Simulation summary

[B3LYP] spinel CdSc2S4: calculated band gap Eg = 2.31 eV; vs experimental value: band gap = 2.3 eV (spinel)
[PBEsol] TlGaTe2, two-dimensional crystal, uniaxial ΔL/L0 = +0.75% along the in-plane direction orthogonal to a shortest lattice vector (remark: doubtful): electron affinity χ = 4.12 eV